First-principles data

compound	system	theory	remark	net Bader charge of the core-ionized oxygen atom, core-hole charge included [e]
low-cristobalite SiO₂ (101) facet terminated by single silanols at 4.9/nm²	surface O atom (bonded to Si, and to Mo of the adsorbate; 0.1 Å above the adsorbate-free surface's top heavy atom) beside the adsorbed product of the step O-MoOCl3* + H2S → O-MoOCl2(SH)* + HCl (earlier: MoOCl4 binds at O-H and loses Cl as HCl), adsorbate coverage of 0.61 per nm²	r²SCAN on r²SCAN+rVV10 geometries	the product may have lower forms; less sure, as electrons probably drifted into a level that the hole pulls down	-0.79